First-principles data

formula & system & functional & remark & barrier along the proposed path, relative to the separately adsorbed reactants [eV] \\
\hline
reaction TiNI* + H* → TiN* + HI* on N/Ti-terminated TiN(100) & - & optB88-vdW//rev-vdW-DF2 & the same calculation in rev-vdW-DF2 missed its lab check; no saddle, and the path may rise further; the top lies below the separated reactants or products & 2.12 \\
reaction Ru(EtCp)2* + O* → Ru(cyclo[C(CHCH3)CHCHCHCH])(EtCp)* + OH* on Ru(0001) & - & RPBE//rev-vdW-DF2 & no saddle, and the path may rise further & 1.61 \\
reaction iPr-amd* + HI* → HiPr-amd* + I* on Cu(111) & HiPr-amd: N,N'-diisopropylacetamidine, iPr-amd: N,N'-diisopropylacetamidinate & RPBE//rev-vdW-DF2 & probably too high; no saddle, as the path falls straight to the products & 0.10 \\
the reaction AlCl* + H* → Al* + HCl* on Mo(321) & - & optB88-vdW//rev-vdW-DF2 & the same calculation in rev-vdW-DF2 missed its lab check; no saddle, and the path may rise further; the top lies below the separated reactants or products & 2.04 \\